Ge<sub>2</sub>Si<sub>4</sub>C (Cm, monoclinic), Ga<sub>Ge</sub> (next to 2 Ge and 2 Si), 25% Ga substitution / PBE+D3 / electronic density of states near the Fermi level (within about 0.4 eV): 0.114 states/eV per atom
GaInSb<sub>2</sub>(11-20) surface (P3m1, trigonal), t<sub>film</sub> = 6.8 Å / GGA-PBE / nearest-neighbor distance averaged over all atoms: 2.729 Å / geometric slab thickness excluding atomic radii: 5.185 Å / minimum distance between any two atoms: 2.660 Å
BiCu (P63/mmc), (11-20) surface, 4.4 Å film / r²SCAN / WF: 4.09 eV
Ga2AlInO6 (Cm) / MACE-MPA-0 (machine-learned potential) / bulk elastic modulus: 141 GPa
VCu<sub>3</sub>Se<sub>2</sub>S<sub>2</sub> (Cmm2, orthorhombic) / LDA / volume: 19.1 Å3/atom
Mo<sub>3</sub>WSSe<sub>7</sub> (P3m1, trigonal), Cu<sub>i</sub>[0], 36-atom cell, chemical potentials of the pure elements / LDA (remark: doubtful: it includes the strain energy of another functional's geometry) / ΔE<sub>f</sub>: 1.28 eV
In2Ga2SSe3 (P3m1), Ge substituting for Ga (site 2 of 2), 1 in 8 / r²SCAN+rVV10 (remark: doubtful: the moment doesn't fit the electron count, so bands are partly filled on this k-mesh) / net spin magnetic moment per cell: 0.577 Bohr magnetons / maximum spin magnetic moment on a single atom: 0.093 Bohr magnetons
CoFeB<sub>2</sub>(010) surface (Amm2, orthorhombic), t<sub>film</sub> = 5.7 Å / SevenNet-l3i5 (machine-learned potential) / E<sub>surf</sub>: 2.74 J m⁻²
spinel CdCr2O4 (Fd-3m), In substituting for Cd, 1 in 4 / r²SCAN (remark: doubtful: the moment doesn't fit the electron count, so bands are partly filled on this k-mesh) / net spin magnetic moment per cell: 24.87 Bohr magnetons / maximum spin magnetic moment on a single atom: 2.985 Bohr magnetons
ZnHg<sub>3</sub>Te<sub>4</sub> (P-43m, cubic), Sb<sub>Te</sub>, 1 in every 16 substituted / SCAN (remark: doubtful: it includes the strain energy of another functional's geometry) / substitution energy E<sub>sub</sub>: 0.73 eV
NbTiSi<sub>2</sub> (Immm, orthorhombic) / PET-OMat-S (machine-learned potential) / lowest zone-centre optic mode frequency (negative when imaginary): 60.16 1/cm
C (Fd-3m), (110) surface, 5.0 Å film, hydrogen-capped / HSE06@PBE / ionisation energy: 4.10 eV
TaNb3O8 (Cmmm) / r²SCAN / electronic density of states near the Fermi level (within about 0.4 eV): 0.345 states/eV per atom
α-tungsten disilicide(001) surface, t<sub>film</sub> = 15.7 Å / GGA-PBE / WF: 4.50 eV; vs lab value: WSi2 (I4/mmm): work function 4.62 eV
Sb<sub>4</sub>Se<sub>3</sub>SI<sub>4</sub> (Pm, monoclinic) / PBE+D3(BJ) / average bond length from Se to its 3 closest atoms: 2.747 Å / average bond length from S to its 3 closest atoms: 2.637 Å
Ga2BSbAs2 (P3m1), (11-20) surface, 5.8 Å film / PET-OMAD-S+D3(BJ) (machine-learned potential) / E<sub>surf</sub>: 1.02 J m⁻²